formula & space group & method & hole effective mass mh* harmonically averaged over directions [m_0] \\
\hline
molybdenum trisulphide (MoS₃) & Pnma, No. 62 & rev-vdW-DF2 & 0.932 \\